Calculated properties

Within r2SCAN+rVV10, orthorhombic La2AcS3 (space group Immm) is found to have an E_f of -2.41 eV per atom. AlAsTe (space group P213) was studied in r²SCAN, where its E_f equals -0.36 eV per atom. Within r²SCAN, LiMnIO6 (space group P312) is found to have an E_f of -1.21 eV per atom. hexagonal Gd(SH)3 (space group P6_3/m) was studied in r²SCAN, where its E_f equals -0.95 eV per atom. Within r2SCAN+rVV10, monoclinic Ba6PtS5 (space group C2/m) is found to have an E_f of -2.15 eV per atom. PdAgGa4 (space group Fddd) was studied in r²SCAN, where its E_f equals -0.17 eV per atom. Within r²SCAN, orthorhombic Mo2RhB2 (space group Immm) is found to have an E_f of -0.43 eV per atom. cubic MoMnIrSi (space group F-43m) was studied in r²SCAN, where its E_f equals -0.45 eV per atom. tetragonal BaCaLa2Pt (space group P4/mmm) was studied in r²SCAN, where its E_f equals -0.47 eV per atom. Within r2SCAN+rVV10, Cs2CaMgAs2 (space group P-4m2) is found to have an E_f of -0.95 eV per atom. monoclinic AgCuAs2O6 (space group C2/c) was studied in r²SCAN, where its E_f equals -0.95 eV per atom. monoclinic Na2In2TeS3 (space group C2) was studied in r2SCAN+rVV10, where its E_f equals -0.96 eV per atom. Within r2SCAN+rVV10, rhombohedral Na4TbY3Te8 (space group R-3m) is found to have an E_f of -1.58 eV per atom. CeAmPo6 (space group Amm2) was studied in r2SCAN+rVV10, where its E_f equals -0.85 eV per atom. monoclinic Ca2CuWO6 (space group P2_1/c) was studied in r2SCAN+U, where its E_f equals -2.50 eV per atom. trigonal In2SeS2 (space group P-3m1) was studied in r2SCAN+rVV10, where its E_f equals -0.70 eV per atom.